Calculated properties

DFT-PBEsol gives In6NP2As3 (P3m1) (+2% equibiaxial strain in (0001)) a lowest zone-centre optic mode frequency (negative when imaginary) of 28.14 1/cm.